Q: What does HSE06 + transition-state theory with r2SCAN prefactors give for a-In-Ga-Zn-O (In:Ga:Zn = 2:1:3) containing an H_i defect (average over sites) (remark: a learned potential made the glass; not checked against measurements; in r2SCAN it would probably ionise first at some sites)?
A: The lg(k/s⁻¹) for the lowest-barrier H jump from metal to metal at 100 °C in charge state -1 is 3.0, the lg(k/s⁻¹) for the lowest-barrier H jump from metal to metal at 250 °C in charge state -1 is 6.0 and the lg(k/s⁻¹) for the lowest-barrier H jump from metal to metal at 400 °C in charge state -1 is 7.6.

Task: estimate the r2SCAN meta-GGA result for C1 W1 (#187) (WC-type, uniaxial tension along [2-1-10], other stress components relaxed).
Answer: true axial stress σt under 30% tensile strain 66.5 GPa

Task: estimate the ωB97M-V/SMD//B3LYP-D4 result for the SiH(GeH3)2-H + HO2⁻ reaction (Si-H oxidation in water, cluster model of SiGe) (stepwise oxidative pathway, 1 M etchant, 3 added explicit waters) (remark: this method missed its lab check; the change with temperature is unreliable).
Answer: Gibbs free energy barrier at 80 °C (largest rise from the reactants or any preceding minimum) 97.9 kJ/mol and log10 of the pseudo-first-order Eyring rate constant per bond in s⁻¹ at 80 °C and 1 mol/L etchant -1.6

Task: estimate the transition-state theory on PBEsol result for a single Cu adatom on Pd(110) (remark: the same calculation in r2SCAN+rVV10 missed its lab check on barriers; the prefactor is assumed, and may be tenfold off).
Answer: site-exchange rate per path with a top-layer atom, 25 °C 270 s⁻¹, site-exchange rate per path with a top-layer atom, 100 °C 27000 s⁻¹, site-exchange rate per path with a top-layer atom, 250 °C 5.3e+06 s⁻¹ and site-exchange rate per path with a top-layer atom, 400 °C 9.8e+07 s⁻¹

Q: What does CCSD(T)-corrected RPA+rSE//r2SCAN+rVV10 give for AlMe3 adsorbed on Si(100)-(2×1), with one NH2 and one H on each dimer, and every NH2 on the same side of the row (intact molecule, surface coverage 0.85 nm^-2) (remark: not checked against measurements; counts from the monomer, though the vapour can be largely dimers)?
A: The E_ads (negative for stable adsorption) is -1.32 eV.

Task: estimate the r2SCAN meta-GGA result for an In atom (neighbours O at 2.05, 2.06, 2.19, 2.30 and 2.32 Å; nearest metal Zn at 2.94 Å) in amorphous In-Ga-Zn oxide (In:Ga:Zn = 3:1:2) (defect-free, quenched sample 1) (remark: not checked against measurements; a learned potential made the glass).
Answer: initial-state indium 1s core-electron binding energy minus its mean value in the film without defects 0.31 eV

Q: What does r2SCAN+rVV10//rev-vdW-DF2 give for CH3O/Rh(211) (simulation cell of 1.07 nm² in the surface plane) (remark: the surface itself rearranges; the slab's lower magnetic state isn't used)?
A: The mean formation energy per adsorbate at 10.3 per nm², referenced to CH4(g), H2O(g) and H2(g) is 1.17 eV.

Task: estimate the RPBE ΔSCF on r2SCAN+rVV10 geometries result for a C atom (bonded to N and 3 C) of intact adsorbed tBuNH2 on (2×2)-O_hcp/Ru(0001) at θ_O = 0.25 (coverage = 0.99/nm2) (remark: not checked against measurements; the hole is probably overscreened in this small cell).
Answer: core-level C 1s binding-energy shift (relative to C bonded to N and 3 C in gaseous tBuNH2, after adding the adsorbate-free surface's work function) -0.33 eV

Q: What does ωB97M-V//ωB97X-D3(BJ) give for gaseous SnCl2(SMe2) (name: dichloro(dimethyl sulfide)tin)?
A: The Cl 3p contribution to the orbital from which the electron is removed in vertical ionisation is 30 %, the Sn 5s contribution to the orbital from which the electron is removed in vertical ionisation is 29 %, the Sn 5p contribution to the orbital from which the electron is removed in vertical ionisation is 22 %, the S 3p contribution to the orbital from which the electron is removed in vertical ionisation is 14 % and the root-mean-square (RMS) radius of the orbital from which the electron is removed in vertical ionization is 2.2 angstrom.

Task: estimate the PBEsol ΔSCF on r2SCAN+rVV10 geometries result for a C atom (bonded to 2 C, and to 3 Mo of the surface; one of 2 alike) of intact adsorbed 3-hexyne on Mo(110) with one threefold-site O atom per two top-layer Mo atoms (2×1 periodicity) (coverage = 0.89/nm2) (remark: its lab check passed, but had no case like this; a bond of the surface opens).
Answer: C 1s BE (vs. EF, one-point calibration to experiment) 283.85 eV

Task: estimate the r2SCAN+rVV10 result for wurtzite-type ZnO(0001) after fluorination to 5.6 bridge-bonded F nm⁻² and subsequent adsorption of 5.5 HF nm⁻² (lateral cell area of 1.08 nm²) (remark: a rebuilt layer, which a real surface needn't reach; the polar slab has an unscreened field).
Answer: Q_Bader (mean) of added F bound to 3 Zn -0.79 e and ⟨d(F–Zn)⟩ for added F bonded to 3 Zn 2.107 angstrom

Task: estimate the ωB97X-D3(BJ) result for gaseous MoCl2Br2⁺ (doublet, cation of: dibromodichloromolybdenum).
Answer: distance from the molybdenum centre to a ligand chlorine atom 2.156 angstrom, distance from the molybdenum centre to a ligand bromine atom 2.292 angstrom, Br–Mo–Br interatomic angle 110 degrees, Br–Mo–Cl angle 108 degrees and Cl–Mo–Cl interatomic angle 116 degrees

Task: estimate the r2SCAN ΔSCF on r2SCAN+rVV10 geometries result for an O atom (in C3H9HfO3; bonded to C and Hf; accepting an H bond from O; one of 3 alike) of the adsorbed product of the step O-H* + Hf(OMe)4 → O-Hf(OMe)3* + MeOH on α-Al2O3 (0001) (hydroxylated, bridging OH: 15.3 nm⁻²) (coverage = 0.73/nm2) (remark: its lab check passed, but had no case like this; the product may have lower forms).
Answer: binding energy Eb of the oxygen 1s level with respect to the vacuum level of the surface without adsorbates (calibrated to one measured line) 535.08 eV, O 1s binding energy shift relative to the substrate peak 0.84 eV, O 1s core-level shift excluding final-state screening, relative to the same line of the substrate 0.61 eV and final-state contribution to the O 1s core-level shift relative to the substrate peak 0.23 eV

Task: estimate the LAK on r2SCAN geometries result for an O atom (bonded to 1 In, 1 Ga and 1 Zn; 3.91 Å from the defect) at an O vacancy holding one H (charge +1; as H on metal; the missing O was bonded to 3 In; nearest metals In at 2.1 Å, In at 2.1 Å, In at 2.1 Å, Ga at 3.5 Å and In at 3.8 Å) in amorphous phase of In-Ga-Zn-O with 3:1:1 cation stoichiometry (remark: such values missed their lab check; a learned potential made the glass).
Answer: ¹⁷O NMR quadrupolar coupling parameter C_Q 3.77 MHz

Q: What does HISS give for vacant O site in amorphous InGaZnO4 (270 K/ps quench) (168-atom model no. 4) (remark: a learned potential made the glass; not checked against measurements; corrected for the glass's own relaxation)?
A: The long-range Em from the lowest-energy site in the +2 charge state is 1.83 eV.

Task: estimate the HSE06-D3(BJ)//r2SCAN+rVV10 with a CCSD(T) cluster correction result for the etch step (*O)3Si(CH3) + HCl(g) → (*O)3SiCl + CH4(g) (HCl replacing CH3) on amorphous SiO2 with 4.1 Si-CH3 per nm² (at the Si that starts bonded to O at 1.62, O at 1.64, O at 1.67 and C at 1.85 Å, whose 1.85 Å bond breaks, 1.45 nm² cell) (remark: not checked against measurements; may include the release of crowding strain; one patch of a glass that a learned potential made; one site of one small amorphous model).
Answer: ΔE_rxn with reactants and products at infinite separation -1.02 eV, reaction energy from separated reactants to adsorbed products -1.26 eV and E_des of the gaseous product 0.24 eV

Task: estimate the HSE06 hybrid DFT result for a Pd-on-Hf substitution (Pd_{Hf}) in monoclinic HfO2 (#14) (spin state with total moment 1 μB for defect charge -3 and 0 μB for defect charge -4) (remark: it has rearranged away from the named sites; a lower electronic state was found; such energies were too low in their lab check).
Answer: vertical photoionisation energy for electron release from charge state -4 2.83 eV

Task: estimate the ωB97X-D3(BJ) result for gaseous Cu(OiPr)⁺ (doublet, cation of: isopropoxocopper).
Answer: Hirshfeld charge on Cu 0.72 e, Hirshfeld partial charge of the isopropoxo ligand 0.28 e, Hirshfeld spin population on the Cu atom 0.07 and Hirshfeld spin population of the OiPr group 0.93

Task: estimate the PBE0-D3(BJ) result for the gas-phase reaction SBr → S + Br.
Answer: r(S-Br), leaving ligand, reactant geometry 2.119 angstrom, overall Wiberg-Mayer bond order between the leaving ligand and the rest of the complex 1.28, relaxed force constant of the cleaved bond, before cleavage 303 N/m, Σq_Bader over the atoms of the leaving ligand, reactant state -0.03 e and vertical electronic dissociation energy (unrelaxed fragments) 267 kJ/mol

Q: What does r2SCAN+rVV10//rev-vdW-DF2 give for the reaction Ru(Me-amd)2(CO)2* → Ru(Me-amd)(CO)2* + Me-amd* on Al-terminated RuAl(100) (Me-amd: N,N'-dimethylacetamidinate) (remark: the same calculation in rev-vdW-DF2 missed its lab check; the saddle is mainly another motion than the bond's breaking)?
A: The intrinsic activation energy of the surface step, from the adsorbed reactant is 1.00 eV and the transition-state energy referenced to the vapor-phase reactant is -1.24 eV.

Q: What does ωB97M-V//ωB97X-D3(BJ) give for the gas-phase dissociative ionization e⁻ + PGMEA → CH3OCH2CH(O)CH3 + CH3CO⁺ + 2 e⁻ (parent molecule: 1-methoxy-2-propyl acetate)?
A: The thermodynamic threshold (T = 0 K) is 11.15 eV.

Q: What does DD-RSH-CAM give for Ni in an interstitial position (Ni_{i}) in c-BAs (remark: a lower state may be missing; less sure for a partly filled d or f shell; this method missed its lab check)?
A: The trap level Et − Ev (+1/0) is 1.24 eV and the trap depth Ec − Et (+1/0) is 0.55 eV.

Task: estimate the r2SCAN on HSE06 geometries result for the vacancy-F pair (V_{Ge}–F_{i}) in zinc blende Si0.5Ge0.5 (an ordered alloy, charge -1, spin 1, about Cs symmetry, nucleus: Si with 4 Ge at 2.40 to 2.42 Å, 2.42 Å from the atom with the most spin, mean of 2 alike, the higher in isotropic coupling's size of 2 such).
Answer: site spin magnetisation (Voronoi-cell integration) 0.053 electrons

Task: estimate the r2SCAN+rVV10 result for a 5-layer stack of WSe2 in AbA CaC AbA CaC AcA stacking (stacking order: bottom → top, anions: uppercase) (remark: not checked against measurements).
Answer: interlayer binding energy per interface 22.04 meV/Å², potential step ΔV (upper minus lower vacuum) 48.0 mV and vertical electric polarisation P_2D (upwards taken as positive) 0.425 pC/m

Q: What does HSE06 hybrid DFT give for a Si-on-N substitution (Si_{N}) in wurtzite AlN (#186) (charge +2, spin 3/2, about C3v symmetry, nucleus: Al with 3 N at 1.84 Å and 1 Si at 2.39 Å, 2.39 Å from the atom with the most spin, mean of 3 alike) (remark: the isotropic part lacks core polarization)?
A: The ²⁷Al principal hyperfine constant Aii (smallest in magnitude) is 7.90 MHz, the aluminum-27 A-tensor principal value ranked second by magnitude is 8.05 MHz and the ²⁷Al principal hyperfine constant Aii (largest in magnitude) is 28.3 MHz.

Q: What does ωB97M-V//r2SCAN+rVV10 give for AlMe2Cl adsorbed on diamond(100)-(2×1), with one H on each dimer atom (intact molecule, surface coverage 0.99 nm^-2) (remark: not checked against measurements)?
A: The adsorption energy referenced to half a gas-phase [AlMe2Cl]2 molecule is 0.15 eV.

Task: estimate the DFT (PBEsol) result for antisite mixing between the sublattices of Ni1 Si1 (#62) (long-range order parameter S = 0.50, with 1 fully ordered and 0 fully disordered) (remark: the lattice partly rebuilt itself on relaxing; a cell changed shape, which a film might not allow).
Answer: crystallographic density Dx 6.00 g cm⁻³ and volume change relative to the perfect crystal with the same number of lattice sites (uncertainty at least 0.5 percentage points) 1.5 %

Task: estimate the binary-encounter-Bethe (BEB) theory on Hartree-Fock orbitals with an ωB97M-V threshold result for gaseous RuBr(CO)3 (name: bromotricarbonylruthenium) (remark: not checked against measurements; Hartree-Fock's electronic state may differ from DFT's).
Answer: total ionisation cross section σ_ion for 10 eV electrons 0.312 Å², total ionisation cross section σ_ion for 12 eV electrons 1.16 Å², total ionisation cross section σ_ion for 15 eV electrons 3.01 Å², total ionisation cross section σ_ion for 20 eV electrons 5.80 Å², total ionisation cross section σ_ion for 30 eV electrons 10.7 Å² and total ionisation cross section σ_ion for 50 eV electrons 15.0 Å²

Task: estimate the harmonic transition-state theory on rev-vdW-DF2 result for the surface reaction SiH3Cl(a) → SiH3(a) + Cl(a) on the Si termination of CoSi2(111) in the presence of 16.1 preadsorbed Si atoms per nm² (simulation cell of 1.12 nm² in the surface plane) (remark: this method missed its lab check on clean surfaces' barriers).
Answer: lg(k_fwd/s⁻¹) at 200 °C 3.5, lg(k_fwd/s⁻¹) at 300 °C 5.0, lg(k_fwd/s⁻¹) at 400 °C 6.0, log10 of the reverse rate constant in s⁻¹ at 300 °C, per site at unit coverages -2.9 and log10 of the reactive sticking probability at 300 °C -7.6

Task: estimate the rev-vdW-DF2 result for the transition state for H diffusion into Al/Rh-terminated RhAl(110) (the most weakly bound atom of an adsorbed layer of 10.6 H atoms/nm² (8 per cell), with the others left on the surface, between its most stable site up to 2.15 Å deep and that 2.15 to 4.3 Å deep).
Answer: lower of the two H vibrational frequencies perpendicular to the path (host atoms fixed) 1422 cm-1 and higher frequency of the two H modes orthogonal to the reaction coordinate in a rigid host 1474 cm-1

Q: What does detailed balance with unit sticking on optB88-vdW//rev-vdW-DF2 give for CH3CH(CH3)OH on the Si/Ti-terminated C54 TiSi2(131) surface (a < b < c setting) (remark: the same calculation in rev-vdW-DF2 missed its lab check on binding energies)?
A: The log10 k_des (s⁻¹) at 200 °C is 0.6, the log10 k_des (s⁻¹) at 300 °C is 3.3 and the log10 k_des (s⁻¹) at 400 °C is 5.2.

Task: estimate the r2SCAN meta-GGA result for a Ga atom (bonded to 5 O; to 4 O without the defect; 3.20 Å from the defect) at an O vacancy (charge +2; the missing O was bonded to 1 In and 2 Ga; nearest metals Ga at 2.3 Å, In at 2.3 Å, Ga at 2.8 Å, Ga at 3.2 Å and Ga at 3.2 Å) in amorphous phase of In-Ga-Zn-O with 1:3:2 cation stoichiometry (remark: not checked against measurements; a learned potential made the glass; without the cell's charged background, about 0.2 eV higher per unit of positive charge; with the core hole its sign may differ).
Answer: initial-state gallium 1s core-electron binding energy minus its mean value in the film without defects 0.18 eV and Ga 1s binding energy shift in the initial-state approximation, relative to the same atom without the defect 0.18 eV